Simulation summary

Formula	Space group	System	Functional	Remark	Result
Cu2 S4 Sn1 Zn1	P-42c	-	HSE06 + SOC	-	S (undoped, τ ∝ 1/DOS, 600 K) -1067 μV/K
Mo1 O6 Te1 Zn1	P2_12_12	Mo_Te, in the growth limit that most favours this defect	r²SCAN+rVV10 with HSE06 band edges	further charges may be stable	E_form at the VBM (q = +1) -0.40 eV
tetragonal PtO	-	-	HSE06 + SOC	-	undoped electrical conductivity over relaxation time along the a axis at 600 K 0.00092 ×10¹⁸ per Ω m s; undoped electrical conductivity over relaxation time along the a axis at 900 K 0.038 ×10¹⁸ per Ω m s; c-axis electrical conductivity per relaxation time σ/τ of the undoped material at 600 K 0.00041 ×10¹⁸ per Ω m s; c-axis electrical conductivity per relaxation time σ/τ of the undoped material at 900 K 0.019 ×10¹⁸ per Ω m s
Au2 Ga5 Sr1	Immm	197Au Mössbauer spectrum	r2SCAN meta-GGA	-	Au Mössbauer ΔEQ 0.91 mm/s; main component Vzz of the EFG tensor at Au 8.48 ×10²¹ V/m²; asymmetry parameter η of the Au EFG tensor 0.30